Compound & Functional & Bulk modulus K [GPa] \\
\hline
AlB2-type Ga$_2$Ba & r²SCAN & 41 \\